{"compound": "θ-aluminum(III) oxide", "space_group": "C2/m", "system": "pair made of an O vacancy defect and Ga incorporated on the Al sublattice, charge-state-specific ground-state geometry", "method": "r²SCAN", "remark": "not checked against measurements", "transition level above valence band (0/-1) [eV]": 5.43, "pressure coefficient of the transition level's height above the valence band (0/-1) [meV/GPa]": 18, "pressure coefficient of the transition level's depth below the conduction band (0/-1) [meV/GPa]": 26}
{"compound": "hexagonal boron nitride", "system": "pair made of a B vacancy defect and O incorporated on the N sublattice, at the measured lattice, charge 0, spin 1, about C2v symmetry, nucleus: N with 3 B at 1.44 to 1.45 Å, 2.37 Å from the atom with the most spin, mean of 2 alike", "method": "PBEsol on HSE06 geometries", "isotropic ¹⁴N hyperfine coupling a [MHz]": 6.14, "axial ¹⁴N hyperfine coupling b (A∥ = a + 2b) [MHz]": 1.63, "quadrupole coupling eQVzz/h of ¹⁴N [MHz]": -0.14, "net spin on the atom (in its Voronoi cell) [electrons]": 0.050}
{"compound": "amorphous In-Zn-O with In:Zn = 1:2", "system": "O atom (bonded to 1 In and 3 Zn; 3.81 Å from the defect) at interstitial H (charge +1; as a hydroxyl; nearest metals Zn at 2.3 Å, Zn at 2.4 Å, Zn at 2.5 Å, In at 2.6 Å and Zn at 2.7 Å)", "method": "LAK on r2SCAN geometries", "remark": "such values missed their lab check; a learned potential made the glass; includes a lasting rearrangement of the glass", "quadrupole coupling C_Q of ¹⁷O [MHz]": -2.17}
{"compound": "monoclinic HfO2", "space_group": "P21/c", "system": "Sc on Hf's site next to Zr on Hf's site, charge +1, spin 1, about C1 symmetry", "method": "HSE", "net spin on all the Hf atoms [electrons]": -0.05, "net spin on all the O atoms [electrons]": 2.07, "net spin on all the Sc atoms [electrons]": -0.01, "net spin on all the Zr atoms [electrons]": 0.00}
{"compound": "(0001) slab of GaN in the wurtzite structure between the LaO faces of shorted LaNiO3(001) electrodes", "system": "8 cation planes (monodomain), cubic-perovskite LaNiO3 electrodes strained to the film", "method": "r2SCAN+rVV10", "remark": "not checked against measurements", "lower principal strain of the electrode to fit the film (positive if tensile) [%]": -1.2, "higher principal strain of the electrode to fit the film (positive if tensile) [%]": 2.7}
{"compound": "monoclinic ZrO2", "space_group": "P21/c", "system": "Cl on O's site next to Si on Zr's site, charge -1, at a 3-fold site of O, C1 symmetry, local vibrational mode: the only one, mainly a stretch of O-Si", "method": "RPBE at r2SCAN's lattice", "remark": "its lab check passed, but had no case like this; may lie within the host's longitudinal optical band", "harmonic wavenumber [cm-1]": 801}
{"compound": "Pt(MeCp)Me3 adsorbed on a free monolayer of WSe2", "system": "coverage 0.66 per nm², intact", "method": "r2SCAN+rVV10", "net Bader charge on the adsorbate [e]": -0.01, "vacuum level shift on adsorption [eV]": -0.13}
{"compound": "Hf0.5Zr0.5O2:(Ge,Ce) in the polar Pca2₁ phase, on 6.25% and 6.25% of cation sites respectively", "system": "stress-free boundary conditions, one quasirandom Hf14Zr14Ge2Ce2O64 simulation cell, whole-cell polarization switching that swaps polar and spacer layers", "method": "r2SCAN+rVV10", "remark": "the band's highest image may be no saddle; another path to the same state is lower", "volume per cation site (at the transition state) [Å³]": 35.73, "theoretical band gap (at the transition state) [eV]": 2.4}
{"compound": "rearranged form of fluorinated wurtzite ZnO(10-10), with F", "system": "recoil ejection of O from the surface, recoil of an O lying 1.73 Å below the topmost atom (3 O-Zn bonds to the surface) at 50° to the outward normal, random open azimuth, 1.34 nm² supercell at 0 K", "method": "r2SCAN+rVV10 on r2SCAN geometries", "remark": "not checked against measurements", "frozen-atom removal energy (to take neutral O far away with every atom frozen) [eV]": 6.77}
{"compound": "initially bare α-quartz SiO2(0001), closed by siloxane bridges, after adsorbing 7.0 HBr per nm²", "system": "1.44 nm² cell", "method": "r2SCAN+rVV10", "remark": "a rebuilt layer, which a real surface needn't reach", "shift of the vacuum level from the unmodified surface (against the potential deep in the slab) [eV]": -0.55}
{"compound": "S segregated to the Σ75 (3 -4 0)/(2 -11 10) asymmetric grain boundary (52.2°) in fcc Ir", "system": "most stable arrangement found, 3.61 solute atoms per nm²", "method": "PBEsol + spin-orbit coupling + Landauer transport", "remark": "the same calculation in r2SCAN missed its lab check on pure metals' clean boundaries; the solute changed the boundary's structure", "specific resistance added to the clean boundary's [fΩ m²]": 0.108, "specific resistance [fΩ m²]": 0.719, "mean electron reflection probability (incident from the (3 -4 0) grain) [%]": 58.5, "mean electron reflection probability (incident from the (2 -11 10) grain) [%]": 57.9, "Landauer conductance per area [×10¹⁵ S/m²]": 0.8089}
{"compound": "wurtzite ZnO(0001) film sandwiched between two Cu(111) electrodes under short-circuit boundary conditions", "system": "8 cation planes thick, fcc Cu strained to fit the film, abrupt single-domain model, at the interface that the polarization points toward", "method": "r2SCAN+rVV10", "remark": "not checked against measurements", "areal density of contacts from the film's Zn to the electrode's Cu [per nm²]": 33.3, "shortest length of contacts from the film's Zn to the electrode's Cu [Å]": 2.47, "mean length of contacts from the film's Zn to the electrode's Cu [Å]": 2.70}
{"compound": "clean GaAs(110)", "system": "C atom (in C2H6Al; bonded to 3 H and Al; C-Al 1.95 Å) of the adsorbed product of the step AlMe3 → AlMe2* + Me*, at a coverage of 0.74/nm²", "method": "HSE06 ΔSCF on r2SCAN+rVV10 geometries", "remark": "its lab check passed, but had no case like this; the product may have lower forms", "core-level C 1s binding energy (from the vacuum level of the adsorbate-free surface, calibrated to one measured line) [eV]": 288.32}
{"compound": "amorphous In-Zn-O with In:Zn = 2:1", "system": "O atom (neighbours Zn at 1.83 Å (which has 3 O), Zn at 1.97 Å (5 O), In at 2.04 Å (4 O); 2.59 Å from the defect) at an O vacancy (charge +2; the missing O was bonded to 1 In and 3 Zn; nearest metals Zn at 1.9 Å, Zn at 2.3 Å, Zn at 2.4 Å, In at 2.5 Å and In at 3.3 Å)", "method": "r2SCAN with a full core hole", "remark": "such values missed their lab check; a learned potential made the glass", "shift of the onset of the O K-edge absorption (relative to the same atom without the defect) [eV]": 0.15, "shift of the centroid of the O K-edge absorption (relative to the same atom without the defect) [eV]": -0.29}
{"compound": "amorphous Ga-Zn oxide (Ga:Zn = 2:1)", "system": "48 Ga atoms, defect-free, quenched sample 7", "method": "r²SCAN", "remark": "not checked against measurements; a learned potential made the glass", "standard deviation over atoms of the initial-state Ga 1s shift [eV]": 0.30, "lowest initial-state Ga 1s binding-energy shift (relative to their mean) [eV]": -0.51, "highest initial-state Ga 1s binding-energy shift (relative to their mean) [eV]": 0.69}
{"compound": "vapor-phase ligand metathesis of TiF4 with BBr3 giving TiBrF3 and BBr2F", "method": "ωB97M-V//ωB97X-D3(BJ)", "remark": "not checked against measurements", "activation enthalpy at 298 K (from separated reactants, singlet path) [kJ/mol]": 14.6}
{"compound": "rutile SnO2", "space_group": "P42/mnm", "system": "Cu on Sn's site, net spin 3 μB at charge 0 and 2 μB at charge -1", "method": "DD-r2SCAN", "remark": "the spin is unsure", "transition level above valence band (0/-1) [eV]": 1.43, "transition level below conduction band (0/-1) [eV]": 2.56}
{"compound": "aluminium nitride (AlN)", "system": "pair made of a N vacancy defect and Y incorporated on the Al sublattice, charge -2, spin 1/2, about Cs symmetry, nucleus: Al with 3 N at 1.93 to 1.98 Å, 2.8 Å from the atom with the most spin", "method": "r2SCAN on HSE06 geometries", "quadrupole coupling eQVzz/h of ²⁷Al [MHz]": -9.97, "net spin on the atom (in its Voronoi cell) [electrons]": 0.071}
{"compound": "aqueous cleavage of the Si-O bond of SiH2(SiH3)-OH (a cluster model of silicon) by water (helped by H3PO4)", "system": "with 3 extra explicit water molecules and 1 M etchant, via an associative route", "method": "PBE0-D3(BJ)/SMD//B3LYP-D4", "remark": "this method missed its lab check", "Gibbs energy barrier at 25 °C (largest rise from the reactants or any minimum reached first) [kJ/mol]": 61.2, "log10 of the Eyring rate per bond in s⁻¹ (25 °C, 1 mol/L of etchant)": 2.1}
{"compound": "the aqueous cleavage of the Ga-N bond of Ga(OH)F(H2O)-NHGa(OH)2(H2O) (a cluster model of GaN) by HCl", "system": "3 further explicit waters, etchant at 1 mol/L, its parts already together, a path on which the metal first binds the new group", "method": "ωB97M-V/SMD//B3LYP-D4", "remark": "this method missed its lab check; the metal has fewer neighbors than in many solids, so may react far more easily than its film; the metal may hold too few waters; ωB97M-V's barriers on metals are below measured ones; forms with a further bridge, which can be much lower, were left out", "gas-phase electronic part of the Gibbs energy barrier at 25 °C [kJ/mol]": 49.8, "continuum solvation part of the Gibbs energy barrier at 25 °C [kJ/mol]": 12.3, "zero-point part of the Gibbs energy barrier at 25 °C [kJ/mol]": -7.4, "thermal enthalpy part of the Gibbs energy barrier at 25 °C [kJ/mol]": -1.0, "entropic (-TΔS) part of the Gibbs energy barrier at 25 °C [kJ/mol]": 1.5}
{"compound": "tetragonal MoSi2(110) ∥ TiN(001) coincidence interface with As on an Si site", "system": "Si replaced by a solute atom 1.4 Å from the interface, coverage one solute per 1.06 nm², 6 and 12 surface cells matched, relative rotation 1.7°, TiN strained 2.7% and -3.8%", "method": "r²SCAN", "remark": "not checked against measurements; an idealized interface, with no sites tried inside the TiN", "segregation energy from a substitutional site in bulk MoSi2 (negative if bound) [eV]": -0.63}
{"compound": "(2×2)-O/Ru(0001), 0.25 ML in hcp hollow sites", "system": "band of the skeletal bend at CH bonded to two C and Ru (mixed with the antisymmetric Ru-C stretch of CH bonded to two C and Ru; 3 modes per cell) at the reacting site after the step RuCp2 → C10H9Ru* + H* (RuCp2 dissociates at a C-H bond of a ring), cell covering 1.0 square nanometres", "method": "r2SCAN+rVV10", "remark": "not checked against measurements; the product may have lower forms", "infrared intensity (per cell, field normal to the surface) [km/mol]": 0.3}
{"compound": "amorphous GeSe2 network", "system": "reaction Ge-Se + H2S → Ge-SH + H-Se of one molecule with one Ge-Se bond, site selected as typical, Ge–Se distance 2.39 Å, first shell of 4 Se for the attacked Ge and 2 Ge for the leaving Se, Ge–Se–Ge = 80°", "method": "r2SCAN+rVV10", "remark": "this method missed its lab check on reaction energies; a learned potential made the glass", "reaction energy (from the free gas and the empty glass, negative if favourable) [eV]": 0.39}
{"compound": "gas-phase reaction RuH2(PF3)4 → RuH2(PF3)3 + PF3", "method": "a collision-limit estimate on ωB97M-V//PBE0-D3(BJ) with Lindemann falloff", "remark": "not checked against measurements", "log10 of an upper bound on the rate constant in s⁻¹ (300 °C, in 100 Pa of N2)": 2.8}
{"compound": "single In adatom at a close-packed step of Al(100)", "method": "transition-state theory on r2SCAN+rVV10", "remark": "this method missed its lab check on barriers; only a scale, as the barrier is under 3 kT", "rate per path of hopping along the step's foot (400 °C) [s⁻¹]": 1.1e+11}
{"compound": "amorphous Ga-Zn-O with Ga:Zn = 1:1", "system": "Ga atom (bonded to 4 O; 3.79 Å from the defect) at interstitial H (charge +1; as a hydroxyl; nearest metals Zn at 2.5 Å, Ga at 2.5 Å, Ga at 2.5 Å, Ga at 2.6 Å and Zn at 2.8 Å)", "method": "r²SCAN", "remark": "such values missed their lab check; a learned potential made the glass; includes a lasting rearrangement of the glass; the sign means little, as η is near 1", "quadrupole coupling C_Q of ⁷¹Ga [MHz]": 9.9, "field-gradient asymmetry η": 0.97}
{"compound": "C", "space_group": "Fd-3m", "system": "Mo on C's site, charge 0, spin 1, about Td symmetry, nucleus: C with 4 C at 1.52 to 1.55 Å, 3.93 Å from the atom with the most spin, mean of 12 alike", "method": "DD-PBE0 on HSE06 geometries", "isotropic ¹³C hyperfine coupling a [MHz]": 1.35, "axial ¹³C hyperfine coupling b (A∥ = a + 2b) [MHz]": 0.43, "net spin on the atom (in its Voronoi cell) [electrons]": 0.003}
{"compound": "amorphous GeO2 network", "system": "reaction Ge-O + NH3 → Ge-NH2 + H-O of one molecule with one Ge-O bond, representative 1.76 Å Ge–O bond, attacked Ge with Ge–O distances 1.74, 1.75, 1.76, 1.77 Å, leaving O bonded to 2 Ge at 126° to the bond", "method": "rev-vdW-DF2 on r2SCAN+rVV10 geometries", "remark": "not checked against measurements; a learned potential made the glass; other bonds change too", "energy of the molecule beside the bond before it reacts (relative to the free gas and the empty glass) [eV]": -0.94}
{"compound": "amorphous SiO2 with a monoclinic HfO2(001) overlayer", "system": "Hf atom (bonded to 6 O at 2.04 to 2.17 Å; 2.2 Å from the defect's centre; 6.2 Å into the monoclinic HfO2 from the other interface) at an O vacancy (charge +1; spin moment 1 μB; 5.9 Å into the monoclinic HfO2 from the interface) in a stack", "method": "PBEsol ΔSCF on HSE06 geometries", "remark": "atoms' shifts narrowly missed their lab check; one small model of the interface; the mean of any spin-split line; includes a move of the unpaired electrons, which photoemission may not show; the frozen core made Hf's shifts 21% too large in test molecules", "core-level Hf 4f binding-energy shift (relative to the mean line inside the monoclinic HfO2 without the defect) [eV]": 0.07}
{"compound": "amorphous In-Ga-Zn oxide (In:Ga:Zn = 3:2:1)", "system": "O atom (bonded to 1 In, 1 Ga and 1 Zn at 1.82 to 2.23 Å), defect-free, quenched sample 7", "method": "r2SCAN with semicore states", "remark": "such values missed their lab check; a learned potential made the glass", "quadrupole coupling C_Q of ¹⁷O [MHz]": -3.58}
{"compound": "bare (0001)-oriented rhenium surface", "system": "ordered monolayer of the amine C12H27N (R-NH2 → RNH2*, R = dodecyl), Γ = 4.36 molecules nm⁻², 2/cell", "method": "rev-vdW-DF2", "remark": "this kind of calculation missed its lab check; such tilts were far too large", "mean tilt of the tails from the surface normal [degrees]": 41}
{"compound": "a shorted capacitor of polar (Pca21) Hf0.5Zr0.5O2 (001) between Ti-ended TiN(111) electrodes", "system": "8 cation planes thick, ordered alloy, rock-salt TiN strained to fit the film, abrupt single-domain model, polarization counted from cubic fluorite, with 1/2 O removed for each outermost cation at its top interface, polarized toward the top interface", "method": "r2SCAN+rVV10", "remark": "not checked against measurements; the film became distorted at an interface; the reference film became distorted at an interface", "shift of the top interface's electron barrier from the stoichiometric interface's [eV]": 0.07}